formula & symmetry & case & theory & remark & result & experimental value \\
\hline
BiNaS2 & R-3m, No. 166 & - & PET-OMat-S (machine-learned potential) & - & volume per atom 24 A^3/atom & - \\
rocksalt AgBr & - & (001) facet, thickness t = 11.7 Å & HSE06@PBE & - & computed energy band gap 2.2 eV & bulk AgBr (rock-salt, Fm-3m): band gap = 2.7 eV \\
Pb2SnGeSe2S2 & Pm, No. 6 & - & HSEsol & doubtful: it includes the strain energy of another functional's geometry & energy of mixing ΔE_mix (reference states: SnGe3Se2S2 and SnPb3Se2S2, both in space group Pm) -5.866 meV per atom & - \\
AlGa2As3 & P3m1, No. 156 & (11-20) facet, thickness t = 10.2 Å & HSE06@PBE & - & computed direct gap Eg,dir 1.759 eV & - \\
Ag2Au3Pt5 & P1, No. 1 & - & PET-OMat-S (machine-learned potential) & - & VRH shear modulus G 36.08 GPa; Young's modulus (Voigt–Reuss–Hill average) 101.0 GPa; maximum phonon frequency at Γ (simulation cell) 178.0 cm^-1; energy of mixing ΔE_mix (reference states: Au4Ag and Pt4Ag, both in space group C2/m) 29.59 meV per atom & - \\
chalcopyrite CdGeAs2 & - & (110) facet, thickness t = 4.3 Å & r2SCAN & - & γ_surf 0.5 J m-2 & - \\
AlIn3O6 & R3, No. 146 & - & PBE & - & cell parameter a 5.383 angstrom; lattice parameter c 14.22 angstrom & - \\
GaAgKCsF6 & F-43m, No. 216 & rubidium dopant on a cesium site (Rb_Cs), site fraction 1/4 & rev-vdW-DF2 & - & computed width of the largest electronic gap close to EF 2.260 eV; computed ε(lowest unoccupied) − ε(highest occupied) 2.260 eV & - \\
Ta2O5 & Cmmm & (010) surface, 6.6 Å film & r2SCAN & - & ionization potential 5.9 eV & - \\
NiCo2Si6 & P-3m1, No. 164 & neutral antisite nickel on the silicon sublattice (Ni_Si) (next to 1 Co and 3 Ni), supercell of 36 atoms & r2SCAN & - & electronic DOS in a window of about ±0.4 eV centered on the Fermi energy 0.341 states/eV per atom & - \\
In4GaSb5 & Imm2 & (100) surface, 9.1 Å film & WC & doubtful: it includes the strain energy of another functional's geometry & γ_surf 0.5 J m-2 & - \\
GeZrO4 & P4/nbm, No. 125 & - & AM05 & doubtful & hole effective mass mh* harmonically averaged over directions 2.152 m_0 & - \\